Computed values

Q: What does r²SCAN+rVV10 give for the reaction HfCp2Cl2 → Hf(C5H5)2Cl* + Cl* (HfCp2Cl2 = dichlorobis(cyclopentadienyl)hafnium) at a full inhibitor layer of butanethiol (bound by BuSH → C4H9S* + ½ H2; 5.7 per nm²), less one molecule per cell, on clean Ru(0001) surface (slab cell with a surface area of 1.57 nm²) (remark: not checked against measurements; its electronic state is in doubt)?
A: The transition-state energy relative to the separated reactants is 1.72 eV, the activation energy Ea referenced to the adsorbed state is 2.33 eV and the ETS(inhibited) − ETS(uninhibited), each at its best site is 3.97 eV.